- In₂TaNbO₈ (C2, #5): MACE-MPA-0 (machine-learned potential) mean atomic volume 13 A^3/atom
- Rh₂Pt₅ (C2/m, #12), (001) slab, 18.2 Å thick layer: OFR2 (remark: doubtful: it includes the strain energy of another functional's geometry) γ_surf 2.3 J/m²
- Rh2O3(II)-type Fe₂O₃, C_O (site 1 of 2), 1 of 24 replaced: r2SCAN+rVV10 highest spin magnetic moment among all atomic sites 3.988 μB
- Mg₃Sc₄Ru (P4/mmm, #123), neutral Arᵢ, 32 atoms per supercell, pure elements as reference: r²SCAN formation enthalpy 5.2 eV
- TaNbMo₂Co₁₀Al₂ (Imm2, #44): SevenNet-l3i5 (machine-learned potential) formation energy -0.2 eV/atom
- KTe (P6₃/mmc, #194), (112̄0) slab, 8.3 Å thick layer: HSE average nearest-neighbor distance 3.117 Å, vertical distance between the film's topmost and bottommost nuclei 5.542 Å, shortest interatomic contact 2.787 Å
- Hf3TiS4Se4, sheet: r²SCAN a 3.667 Å, unit cell dimension b 12.66 Å, thickness t measured between outermost atomic centres 3.299 Å
- BiSbSeTe2 (P2/m): BLYP+D3 (remark: doubtful: it includes the strain energy of another functional's geometry) mixing enthalpy with respect to R3̄m Sb₂SeTe₂ and R3̄m Bi₂SeTe₂ 0.740 meV per atom
- AlB2-type ScB₂: HISS D(E) averaged from about 0.4 eV below to about 0.4 eV above E_F 0.203 states/eV per atom
- RbCu₂I₃ (Pnma, #62), Tl_Rb, 1 of 8 replaced: PET-MAD-S 1.6+D3(BJ) (machine-learned potential) energy of substitution 2.1 eV
- Au₃Cu₂In (Cmmm, #65), (010) slab, 12.9 Å thick layer: GGA-PBEsol calculated bandgap energy 0.0 eV
- HfNiP (Pnma, #62), (010) slab, 5.5 Å thick layer: GGA-PBEsol work function φ 4.2 eV
- V₄Pd (Fmmm, #69): MEAM (force field) mean atomic volume 14 A^3/atom
- Zr2N2Te (P-3m1), Hf substituting for Zr, 1 in 12: GGA-PBEsol energy of substitution 0.0 eV
- Ti4In (Immm), (010) surface, 7.8 Å film: BLYP calculated bandgap energy 0.0 eV
- CsVSSe₂ (P1̄, #2), (010) slab, 19.7 Å thick layer: r2SCAN+rVV10 ionization potential (IP) 3.4 eV
- Ca₃Ag₂AuPSb₂ (Amm2, #38): GGA-PBEsol (remark: doubtful: the cell and its end members may not have kept one structure) mixing enthalpy with respect to P6̄2m Ca₃Ag₃PSb₂ and P6̄2m Ca₃Au₃PSb₂ -0.993 meV per atom
- CdZn₂Se₃ (P2₁/m, #11): HSE06+D3 calculated minimum vertical band gap 2.173 eV
- MnCoFePt5Pd2Ni2 (Pm): MACE-MPA-0 (machine-learned potential) formation energy -0.1 eV/atom
- Cu3Au-type PdCu₃, As_Cu, 1 of 24 replaced: HSE D(E) averaged from about 0.4 eV below to about 0.4 eV above E_F 0.206 states/eV per atom
- BaCuSi (P4/nmm, #129), neutral V_Si, calculated in a cell of 24 atoms: rMS-RPBEl D(E) averaged from about 0.4 eV below to about 0.4 eV above E_F 0.540 states/eV per atom
- ZrPdSi (P6̄2m, #189): r²SCAN calculated bandgap energy 0.0 eV
- ScAg₈Zn₂ (C2/m, #12): GGA-PBEsol softest optical mode frequency at q = 0 (negative if unstable) 72.50 cm-1
- ScIrSn (P6̄2m, #189): vdW-DF-cx D(E) averaged from about 0.2 eV below to about 0.2 eV above E_F 0.549 states/eV per atom